First-principles data

ZrCu4Ga in F-43m, No. 216 by PET-OMat-S (machine-learned potential) -> energy of formation -0.13 eV/atom
Ba2CaMoO6 in I4/m, No. 87 by r²SCAN -> energy of formation -2.99 eV/atom
ordered Al0.25Ga0.75N in Pmm2, No. 25 by PET-OMat-S (machine-learned potential) -> energy of formation -0.75 eV/atom
K2UF6 in P-62m, No. 189 by r²SCAN -> energy of formation -3.67 eV/atom
BaAu2Ge in P6_3/mmc, No. 194 by LDA (remark: doubtful: it includes the strain energy of another functional's geometry) -> energy of formation -0.47 eV/atom
Fe2Pt4SeS3 in Cm by rMS-RPBEl (remark: doubtful: it includes the strain energy of another functional's geometry) -> energy of formation 0.01 eV/atom
MgBi2O6 in P-31m, No. 162 by GGA-PBEsol -> energy of formation -1.26 eV/atom
Cr2HfZr2S8 in C2/m, No. 12 by PET-OMat-S (machine-learned potential) -> energy of formation -1.20 eV/atom
Ag7Cu3 in C2/m, No. 12 by r2SCAN+SOC (remark: doubtful: it includes the strain energy of another functional's geometry) -> energy of formation 0.06 eV/atom
La2Cu2Cd in Immm, No. 71 by r²SCAN -> energy of formation -0.24 eV/atom
In5N2As3 in R3m by r²SCAN -> energy of formation -0.06 eV/atom
Ba3PtPd8 in R-3m, No. 166 by r²SCAN -> energy of formation -0.55 eV/atom
CsRbI2O6 in Pm by HSE -> energy of formation -0.95 eV/atom
OsGa2 in Fddd, No. 70 by r²SCAN -> energy of formation -0.22 eV/atom
CdAl7 in Fm-3m, No. 225 by GGA-PBEsol -> energy of formation 0.07 eV/atom
MnFe2Al in P4/mmm by LDA -> energy of formation -0.11 eV/atom
La8As2Sb2SeS3 in C2/m by SG4 (remark: doubtful: it includes the strain energy of another functional's geometry) -> energy of formation -1.74 eV/atom
Cr2Fe3Ni4 in C2/m, No. 12 by SevenNet-l3i5 (machine-learned potential) -> energy of formation -0.04 eV/atom
PdGeS2Te in C2/m, No. 12 by rev-vdW-DF2 -> energy of formation -0.32 eV/atom
4H-SiC in P6_3mc, No. 186, input structure: variant 1 in space group P63mc by LDA (remark: doubtful: it includes the strain energy of another functional's geometry) -> energy of formation -0.25 eV/atom; vs measured: formation enthalpy -66.6 kJ/mol (4H)
CoNiAgAl3 in I4/mmm, I4/mmm order with 80% unlike pairs by HSE (remark: doubtful: it includes the strain energy of another functional's geometry) -> energy of formation -0.36 eV/atom
ordered Sn0.1Si0.4Ge0.5 in Imm2, No. 44 by MACE-MPA-0 (machine-learned potential) -> energy of formation 0.05 eV/atom
BaIn2 in P6/mmm, No. 191 by GAM (remark: doubtful: it relaxed to a cell whose proportions differ from the given one's by over 8%) -> energy of formation -0.17 eV/atom
Ga5N2P2Sb in I-4m2, No. 119 by r²SCAN -> energy of formation -0.18 eV/atom